First-principles data

| crystal | space group | functional | result |
|---|---|---|---|
| Ca1 Cu1 Ir1 Si2 | #119 | DFT-r2SCAN | theoretical band gap 0.00 eV |
| Au2 In1 Sc1 Si2 | #187 | OFR2 | volume 18.1 Å³/atom |